At the r2SCAN level, rhombohedral ZnWN2 (R3m) shows a minimum anti-site pair energy of 6.16 eV.

At the r2SCAN level, orthorhombic NbRuSi2 (Pnma) (elements: metals) shows a minimum anti-site pair energy of 2.47 eV.

According to r2SCAN, orthorhombic RuAl6 (Cmcm) (elements: metals) has a minimum anti-site pair energy of 1.61 eV.

According to r2SCAN, ThCu2Si2 (I4/mmm) (elements: metals) has a minimum anti-site pair energy of 1.53 eV.

At the r2SCAN level, cubic MnIrTe (F-43m) (elements: metals) shows a minimum anti-site pair energy of 1.45 eV.

According to r2SCAN, YRhSn (P-62m) (elements: metals) has a minimum anti-site pair energy of 1.89 eV.

At the r²SCAN+rVV10 level, hexagonal CaAl2As2 (P63/mmc) (elements: metals) shows a minimum anti-site pair energy of 3.78 eV.

At the r2SCAN level, Fe2MnAl (I4/mmm) shows a minimum anti-site pair energy of 0.11 eV.